DFT results

HSE06 predicts that a neutral Ir vacancy in MgScIrPt (P4mm) (32-atom cell) has a density of states within about 0.4 eV of the Fermi level of 0.235 states/eV per atom.
optB88-vdW gives AsP3 (No. 160) a density of states within about 0.4 eV of the Fermi level of 0.172 states/eV per atom.
PBEsol predicts that a neutral W vacancy in WMoGe4 (Cmmm) (36-atom cell) has a density of states within about 0.4 eV of the Fermi level of 0.222 states/eV per atom.
PBEsol predicts that MnFeGe (Pnma) has a density of states within about 0.4 eV of the Fermi level of 0.585 states/eV per atom, a spin polarisation near the Fermi level of -45.76 % and a largest spin moment on one atom of 2.933 μB.
MVS predicts that a neutral In monovacancy (site 3 of 4) in ordered BaIn2.5Al1.5 (No. 115) (supercell of 30 atoms) has a density of states within about 0.4 eV of the Fermi level of 0.273 states/eV per atom.
BEEF-vdW predicts that Zn substituting for Co (13-fold site) in PdCo4Ti5 (No. 123) (on 1 of 16 sublattice sites) has a density of states within about 0.4 eV of the Fermi level of 1.085 states/eV per atom, a spin polarisation near the Fermi level of 19.63 % and a largest spin moment on one atom of 0.985 μB.
r2SCAN gives a neutral Cu vacancy (9-fold site) in La3Cu4Zn7 (C2/m) (28-atom cell) a density of states within about 0.4 eV of the Fermi level of 0.559 states/eV per atom.
HSE12s predicts that Sc4SSe5 (C2/m) (remark: doubtful: the average over energy may be far from the value at the Fermi level itself, and can even change the other way) has a density of states within about 0.4 eV of the Fermi level of 0.024 states/eV per atom.
r²SCAN+rVV10 gives Ir substituting for Rh in CuRh2Ge (No. 225) (on 1 of 16 sublattice sites) a density of states within about 0.4 eV of the Fermi level of 0.398 states/eV per atom.
TM predicts that W substituting for Ta in TaZrHfSi6 (No. 3) (on 1 of 4 sublattice sites) has a density of states within about 0.4 eV of the Fermi level of 0.268 states/eV per atom.
HSE06 gives neutral interstitial H in Pt2NbMg (No. 123) (supercell of 32 atoms) a density of states within about 0.4 eV of the Fermi level of 0.303 states/eV per atom.
r2SCAN predicts that ordered Sn0.5Si1.5GeC (No. 156) has a density of states within about 0.4 eV of the Fermi level of 0.094 states/eV per atom.
LDA gives neutral interstitial He in HgLiKF6 (No. 149) (supercell of 27 atoms) (remark: doubtful: the average over energy may be far from the value at the Fermi level itself, and can even change the other way) a density of states within about 0.4 eV of the Fermi level of 0.588 states/eV per atom.
mBEEF predicts that neutral interstitial Au in Zn9Au2Ca3 (No. 12) (supercell of 28 atoms) has a density of states within about 0.4 eV of the Fermi level of 0.333 states/eV per atom.
vdW-DF-C09 gives Pd8Si (No. 139) a density of states within about 0.4 eV of the Fermi level of 0.999 states/eV per atom.
r²SCAN+rVV10 predicts that a neutral Ni monovacancy (site 3 of 3) in Ni5Pt6Co (No. 123) (supercell of 48 atoms) has a density of states within about 0.4 eV of the Fermi level of 0.947 states/eV per atom, a spin polarisation near the Fermi level of -59.35 %, a net spin moment of the cell of 35.51 μB and a largest spin moment on one atom of 2.318 μB.